Task: estimate the r²SCAN+rVV10 result for the etch step *Al + *OH + HCl(g) + H2O(g) → *Al-Cl + H2O(g) + H2O(g) (HCl turning OH into H2O, with H2O as the proton's relay) on OH/H2O-terminated AlN(0001) (3:1 ratio, all topmost Al sites occupied) (1.00 nm² cell) (remark: other bonds change too; the polar slab has an unscreened field; the saddle covers only a later part of the step; the surface is metastable, as it has a lower form).
Answer: zero-point correction to the activation barrier (from the start of the path) 0.00 eV and zero-point correction to the barrier measured from the separated reactants 0.24 eV

Q: What does r²SCAN+rVV10 give for the reaction OH* + NH3 → NH2* + H2O (surface group's replacement) on hydroxylated hexagonal La2O3(0001) with a surface OH concentration of 10.0 × 10¹⁴ cm⁻² (1.20 nm² cell) (remark: the saddle covers only a later part of the step)?
A: The ZPE correction to the activation barrier, relative to the adsorbed state is -0.14 eV and the difference in zero-point energy between the transition state and the separated reactants is -0.04 eV.

Q: What does r²SCAN+rVV10 give for the reaction O-H* + SiH3(NiPr2) → O-SiH3* + HNiPr2 (first ligand exchange) on hydroxylated wurtzite ZnO(10-10), with 3.0 terminal OH, 3.0 bridging OH and 3.0 H2O per nm² (1.34 nm² cell) (remark: the saddle covers only a later part of the step; the saddle may be that of another motion)?
A: The zero-point correction to the reaction barrier measured from an intermediate state is -0.09 eV and the difference in zero-point energy between the transition state and the separated reactants is 0.08 eV.

Task: estimate the r²SCAN+rVV10 result for the ligand transfer Cl* + Si(CH3)3(NMe2) → NMe2* + SiCl(CH3)3, which hands NMe2 to a top Mg atom (originally bonded to 5 Cl) on MgCl2(10-14) surface (1.56 nm² cell).
Answer: ZPE correction to the activation energy from the adsorbed state -0.02 eV, ΔZPE‡ (separated reactants → TS) -0.02 eV, zero-point energy contribution to the adsorption energy prior to reaction 0 eV and change in zero-point energy from the separated reactants to the separated products -0.01 eV

Task: estimate the r²SCAN+rVV10 result for the reaction SiH3CH3(g) → SiH3* + CH3* (dissociative adsorption) at two top atoms that face each other across a trough (bare Si and bare Si) on Si(110) surface with all other surface sites capped by H (1.25 nm² cell).
Answer: ZPE correction to the activation barrier, relative to the adsorbed state -0.01 eV, difference in zero-point energy between the transition state and the separated reactants 0.00 eV, ZPE contribution to the adsorption energy of the precursor state before reaction 0.01 eV and change in the product's energy relative to the separated reactants on including ZPE 0.05 eV

Q: What does r²SCAN+rVV10 give for the etch step (*O)3SiF + HF(g) + H2O(g) → (*O)2SiF2 + *OH + H2O(g) (HF breaking the Si-O back bond, with H2O as the proton's relay; biaxially strained by -4%) on low-cristobalite SiO2(101) carrying 4.9 single silanol (≡Si–OH) sites per nm² (1.50 nm² cell)?
A: The zero-point energy correction to the barrier relative to the adsorbed reactant is -0.05 eV, the zero-point correction to the barrier measured from the separated reactants is 0.14 eV, the vibrational zero-point term in the energy of co-adsorption of both unreacted molecules is 0.18 eV and the change in zero-point energy from isolated reactants to isolated products is 0.10 eV.

Task: estimate the r²SCAN+rVV10 result for the reaction O-H* + CoCp(CO)2 → O-Co(CO)2* + CpH (first ligand exchange) on hydroxylated monoclinic HfO2(-111), with 2.3 terminal OH and 2.3 bridging OH per nm² (1.31 nm² cell) (remark: its electronic state is in doubt).
Answer: ZPE correction to the activation barrier, relative to the adsorbed state -0.10 eV and difference in zero-point energy between the transition state and the separated reactants -0.08 eV

Q: What does r²SCAN+rVV10 give for the etch step (*N)2(*NH)SiH + HF(g) + H2O(g) → (*N)2SiHF···*NH2 + H2O(g) (HF adding across the Si-N back bond (to *NH), with H2O as the proton's relay) on (0001) β-Si3N4 bearing 6.0 Si-H bonds and 6.0 NH groups per nm² (1.50 nm² cell)?
A: The zero-point energy correction to the barrier relative to the adsorbed reactant is -0.05 eV, the zero-point correction to the barrier measured from the separated reactants is 0.14 eV, the vibrational zero-point term in the energy of co-adsorption of both unreacted molecules is 0.19 eV and the change in zero-point energy from isolated reactants to isolated products is 0.17 eV.

Q: What does r²SCAN+rVV10 give for the etch step CH3F(g) → CH3 (on 1 O) + F (on 1 Ti), with the surface's Ti-O parted (CH3F breaking its C-F bond) on bare anatase TiO2(001) (1.28 nm² cell) (remark: the saddle covers only a later part of the step; the surface is metastable, as it has a lower form)?
A: The ZPE correction to the activation energy from the adsorbed state is -0.07 eV and the ΔZPE‡ (separated reactants → TS) is 0.00 eV.

Q: What does r²SCAN+rVV10 give for the etch step (*Ge)2(*SiCl)GeCl → (*Ge)2GeCl2 + *Si (Cl moving from its neighbour; once the site has reacted with 1 Cl2) on Si0.5Ge0.5(100) p(2×2), clean, with buckled (asymmetric) dimers (1.22 nm² cell) (remark: one random arrangement of the alloy)?
A: The ZPE correction to the activation barrier is -0.04 eV.

Task: estimate the r²SCAN+rVV10 result for the reaction Ga(C2H5)3(g) → Ga(C2H5)2* + C2H5* (dissociative adsorption) at the two atoms of one dimer (bare Ge and bare Ge) on H-terminated Ge(001)-(2×1) except at the reaction site (2.56 nm² cell).
Answer: ZPE correction to the activation barrier, relative to the adsorbed state 0.00 eV, difference in zero-point energy between the transition state and the separated reactants 0.00 eV, ZPE contribution to the adsorption energy of the precursor state before reaction 0.00 eV and change in the product's energy relative to the separated reactants on including ZPE 0.05 eV

Q: What does r²SCAN+rVV10 give for the reaction O-SnMe(NMe2)2* + H2O → O-SnMe(NMe2)(OH)* + HNMe2 (co-reactant's ligand exchange; following O-H* + SnMe(NMe2)3 → O-SnMe(NMe2)2* + HNMe2; the grafted Sn is bonded to one O of the surface) on hydroxylated bixbyite In2O3(111), with 3.4 bridging OH per nm² (1.78 nm² cell)?
A: The ZPE correction to the activation barrier, relative to the adsorbed state is 0.00 eV, the difference in zero-point energy between the transition state and the separated reactants is 0.10 eV, the ZPE contribution to the adsorption energy of the precursor state before reaction is 0.10 eV and the zero-point correction to ΔE_rxn, from the separated reactants to the separated products is 0.14 eV.

Task: estimate the r²SCAN+rVV10 result for the reaction H2(g) + CH3* → H* + CH4(g) (exchange with a surface group; the molecule's H atom bonds to the surface group's C atom, and the rest of the molecule stays on the surface) at a surface In atom at the trench's edge on otherwise clean InAs(001) with the β2(2×4) reconstruction (a neighbouring As bears H, 2.96 nm² cell).
Answer: ZPE correction to the activation barrier, relative to the adsorbed state 0.00 eV, difference in zero-point energy between the transition state and the separated reactants 0.06 eV, ZPE contribution to the adsorption energy of the precursor state before reaction 0.06 eV and zero-point correction to ΔE_rxn, from the separated reactants to the separated products 0.14 eV

Task: estimate the r²SCAN+rVV10 result for the etch step (*NH)2(*O)Si(OH) + HF(g) + H2O(g) → (*NH)2SiF(OH) + *OH + H2O(g) (HF breaking the Si-O back bond, with H2O as the proton's relay) on amorphous Si2N2O terminated with 1.7 NH2, 3.4 OH and 3.4 NH groups per nm² (at the Si that starts bonded to O at 1.62, O at 1.66, N at 1.70 and N at 1.73 Å, whose 1.66 Å bond breaks, 1.18 nm² cell) (remark: one patch of a glass that a learned potential made; one site of one small amorphous model; the surface is metastable, as it has a lower form).
Answer: zero-point energy correction to the barrier relative to the adsorbed reactant 0.00 eV, zero-point correction to the barrier measured from the separated reactants 0.13 eV and vibrational zero-point term in the energy of co-adsorption of both unreacted molecules 0.13 eV

Q: What does r²SCAN+rVV10 give for the ligand transfer F* + BCl3 → Cl* + BFCl2, which hands Cl to a top Al atom (originally bonded to 5 F) on α-AlF3(11-20) (1.39 nm² cell)?
A: The ZPE correction to the activation energy from the adsorbed state is -0.02 eV, the ΔZPE‡ (separated reactants → TS) is 0.02 eV, the zero-point energy contribution to the adsorption energy prior to reaction is 0.05 eV and the change in zero-point energy from the separated reactants to the separated products is 0.01 eV.

Task: estimate the r²SCAN+rVV10 result for the reaction C5H5* + H* → CpH (ligand's removal by adsorbed hydrogen; following CpH → C5H5* + H*) on clean Cu(111) (0.88 nm² cell).
Answer: zero-point energy correction to the activation energy -0.04 eV and difference in zero-point energy between the separated products and the reactant state (products minus reactant) 0.13 eV

Task: estimate the r²SCAN+rVV10 result for the reaction W(CO)6 → W(CO)5* + CO* (dissociative adsorption) on clean Au(111) (1.16 nm² cell).
Answer: ZPE correction to the activation barrier, relative to the adsorbed state -0.03 eV, difference in zero-point energy between the transition state and the separated reactants -0.02 eV, ZPE contribution to the adsorption energy of the precursor state before reaction 0.01 eV and change in the product's energy relative to the separated reactants on including ZPE -0.03 eV

Q: What does r²SCAN+rVV10 give for the reaction F* + SiMe3* → SiMe3F (ligand's removal by a reducing agent's fragment; following SiMe3F → SiMe3* + F*; the grafted Si is bonded to three W of the surface) on clean W(110) (1.13 nm² cell)?
A: The zero-point energy correction to the activation energy is -0.03 eV.

Task: estimate the r²SCAN+rVV10 result for the reaction OH* + H2O2 → OOH* + H2O (surface group's replacement) on hydroxylated rutile SnO2(110) with 4.7 on-top OH and 4.7 bridging OH per square nanometre (1.29 nm² cell) (remark: sensitive to the slab's thickness).
Answer: ZPE correction to the activation barrier, relative to the adsorbed state -0.10 eV, difference in zero-point energy between the transition state and the separated reactants -0.02 eV, ZPE contribution to the adsorption energy of the precursor state before reaction 0.08 eV and zero-point correction to ΔE_rxn, from the separated reactants to the separated products -0.06 eV

Q: What does r²SCAN+rVV10 give for the etch step *Ga + *NH2 + HCl(g) → *Ga-Cl + NH3(g) (HCl turning NH2 into NH3) on GaN(0001) surface with 3/4 ML NH2 and 1/4 ML NH3 atop the surface Ga atoms (1.05 nm² cell) (remark: the polar slab has an unscreened field; the saddle covers only a later part of the step; the saddle may be that of another motion)?
A: The ZPE correction to Ea, referenced to the start of the path is 0.04 eV and the ΔZPE‡ (separated reactants → TS) is 0.23 eV.

Q: What does r²SCAN+rVV10 give for the reaction CH3* → CH2* + H* (decomposition of an adsorbed fragment; the group's H moves to a surface N atom that is three or more bonds from its site, and its C atom bonds to a surface In atom that is two bonds from its site) at two bonded surface atoms (In-CH3 and N-H) on otherwise clean InN(11-20) (1.40 nm² cell)?
A: The zero-point energy correction to the activation energy is -0.19 eV and the ZPE(final state) − ZPE(initial state) is 0.00 eV.

Task: estimate the r²SCAN+rVV10 result for the ligand transfer F* + SiCl4 → Cl* + SiFCl3, which hands Cl to a top In atom (originally bonded to 6 F; already with 1 Cl in place of as many F) on InF3(01-12) surface (1.17 nm² cell).
Answer: ZPE correction to the activation energy from the adsorbed state 0.00 eV, ΔZPE‡ (separated reactants → TS) 0.01 eV and zero-point energy contribution to the adsorption energy prior to reaction 0.02 eV

Task: estimate the r²SCAN+rVV10 result for the reaction N2H4 → NHNH2* + H* (dissociative adsorption) on GaAs(110) clean surface (1.35 nm² cell).
Answer: ZPE correction to the activation barrier, relative to the adsorbed state -0.19 eV, difference in zero-point energy between the transition state and the separated reactants -0.10 eV, ZPE contribution to the adsorption energy of the precursor state before reaction 0.09 eV and change in the product's energy relative to the separated reactants on including ZPE -0.05 eV

Q: What does r²SCAN+rVV10 give for the reaction NH3 → NH2* + H* (dissociative adsorption) on InP(110) clean surface (1.47 nm² cell)?
A: The ZPE correction to the activation barrier, relative to the adsorbed state is -0.14 eV, the difference in zero-point energy between the transition state and the separated reactants is -0.04 eV, the ZPE contribution to the adsorption energy of the precursor state before reaction is 0.11 eV and the change in the product's energy relative to the separated reactants on including ZPE is -0.01 eV.